DFT results

Q: What does r2SCAN+rVV10 give for a (101) slab of Ta₂FeCoSiSb (Pmn2₁) (no spin) (remark: may be polar)?
A: The specific surface energy is 2.6 J m⁻².